DFT results

crystal	space group	system	functional	remark	result
rhombohedral HfVO3 (hafnium vanadium oxide)	R-3	(10-14) surface	r2SCAN+U	-	surface energy per unit area 1.34 J/m2
cubic NaRuO3 (sodium ruthenium oxide)	Pn-3	-	r²SCAN	-	rigidity modulus 30 GPa; modulus of elasticity 80 GPa
triclinic Sr3Y8CrF32 (strontium yttrium chromium fluoride)	P1	-	r2SCAN0	the magnetic order is undecided	maximum on-site magnetic moment 3.09 Bohr magnetons; saturation magnetization 0.08 T
orthorhombic antiperovskite Ca3SiO	Pnma	lanthanum on the calcium site	a hydrogen-like model (on r2SCAN's band mass)	a hydrogen-like estimate	distance of the deepest charge transition level from the closer band edge, calculated with HSE06 0.00 eV; La donor level below the conduction band minimum (HSE06) 0.00 eV